Simulation summary

compound	system	method	remark	thermochemical threshold E_th(0 K) [eV]
the gas-phase dissociative ionization e⁻ + In(SiH3) → In + SiH3⁺ + 2 e⁻	-	PBE0-D3(BJ)//ωB97X-D3(BJ)	not checked against measurements	10.25
dissociative attachment process e + CrOBr2 → O⁻ + CrBr2 in the gas phase	-	r²SCAN-D4//ωB97X-D3(BJ)	not checked against measurements	3.72
gas-phase ion-pair formation e⁻ + AlMe2(SH) → AlMe(SH)⁺ + CH3⁻ + e⁻	-	PBE0-D3(BJ)//ωB97X-D3(BJ)	not checked against measurements	10.20
gas-phase dissociative electron attachment e⁻ + GeCl4(NMe3) → GeCl4⁻ + NMe3	-	ωB97M-V//ωB97X-D3(BJ)	not checked against measurements	-1.68
gas-phase dissociative ionization e⁻ + SiMe2(SMe) → SiMe(SMe) + CH3⁺ + 2 e⁻	-	B2GP-PLYP-D3(BJ)//ωB97X-D3(BJ)	not checked against measurements	11.91
gas-phase ion-pair formation e⁻ + ZnEt → Zn⁺ + C2H5⁻ + e⁻	-	B2GP-PLYP-D3(BJ)//ωB97X-D3(BJ)	not checked against measurements	10.05
gas-phase dissociative ionization e⁻ + Si(iBu)F3 → Si(iBu)F2 + F⁺ + 2 e⁻	-	B2GP-PLYP-D3(BJ)//ωB97X-D3(BJ)	not checked against measurements	24.36
gas-phase dissociative electron attachment e⁻ + InMe(OH)2 → In(OH)2 + CH3⁻	-	B2GP-PLYP-D3(BJ)//ωB97X-D3(BJ)	not checked against measurements	2.64
gas-phase dissociative electron attachment e⁻ + WF5(NEtMe) → WF5 + NEtMe⁻	-	ωB97M-V//ωB97X-D3(BJ)	not checked against measurements	2.38
the gas-phase ion-pair formation e⁻ + Pd(O2CH)2 → Pd(O2CH)⁺ + O2CH⁻ + e⁻	-	PBE0-D3(BJ)//ωB97X-D3(BJ)	not checked against measurements	8.96
the gas-phase dissociative electron attachment e⁻ + c-C4H2F4 → C4H2F3 (SMILES F[C]1C=CC1(F)F) + F⁻	parent molecule: 3,3,4,4-tetrafluorocyclobutene	PBE0-D3(BJ)//ωB97X-D3(BJ)	not checked against measurements	1.48
electron-attachment-induced dissociation of gaseous BaI into I⁻ and a neutral barium atom	-	PBE0-D3(BJ)//ωB97X-D3(BJ)	not checked against measurements; the neutral has a lower form	0.44
gas-phase reaction e + LiF → Li⁺ + F + 2e	-	PBE0-D3(BJ)//ωB97X-D3(BJ)	not checked against measurements	11.18
gas-phase dissociative electron attachment e⁻ + SiH3(OtBu) → SiH3⁻ + OtBu	-	CCSD(T)//ωB97X-D3(BJ)	not checked against measurements	3.42
gas-phase ion-pair formation e⁻ + AlMe2(PH3) → AlMe2⁻ + PH3⁺ + e⁻	-	ωB97M-V//ωB97X-D3(BJ)	not checked against measurements	9.24
gas-phase dissociative electron attachment e⁻ + APTES → CH3CH2OSi(O)(OCH2CH3)CH2CH2CH2NH2 + C2H5⁻	parent molecule: (3-aminopropyl)triethoxysilane	r²SCAN-D4//ωB97X-D3(BJ)	not checked against measurements	3.83
the gas-phase dissociative electron attachment e⁻ + MoO2Cl2(OMe2) → MoO2Cl(OMe2)⁻ (as loosely held pieces) + Cl	-	B2GP-PLYP-D3(BJ)//ωB97X-D3(BJ)	not checked against measurements; a ground state's spin is unsure	2.37
dissociative attachment of a free electron to GaH2(NH2) (gas phase, products GaH(NH2)⁻ and H)	-	ωB97M-V//ωB97X-D3(BJ)	not checked against measurements	2.25
XeF3⁺ + F + 2e⁻ channel in electron ionization of gaseous XeF4	-	B2GP-PLYP-D3(BJ)//ωB97X-D3(BJ)	not checked against measurements	13.09
the gas-phase ion-pair formation e⁻ + SiF2BrI → SiF2I⁺ + Br⁻ + e⁻	-	PBE0-D3(BJ)//ωB97X-D3(BJ)	not checked against measurements	8.90
gas-phase dissociative ionization e⁻ + GaMe2(NMe2) → GaMe(NMe2)⁺ + CH3 + 2 e⁻	-	r²SCAN-D4//ωB97X-D3(BJ)	not checked against measurements	9.22
the gas-phase dissociative ionization e⁻ + GaBr3(py) → GaBr3⁺ + pyridine + 2 e⁻	py: pyridine	B2GP-PLYP-D3(BJ)//ωB97X-D3(BJ)	not checked against measurements	11.85
the gas-phase dissociative ionization e⁻ + MoO2HCl → Mo(O)HCl⁺ (rearranged) + O + 2 e⁻	-	ωB97M-V//ωB97X-D3(BJ)	not checked against measurements; unsure, as CCSD(T) disagrees	14.50
reaction GeO(OH)(g) + e⁻ → GeO(g) + OH⁺(g) + 2e⁻	-	ωB97M-V//ωB97X-D3(BJ)	not checked against measurements	14.59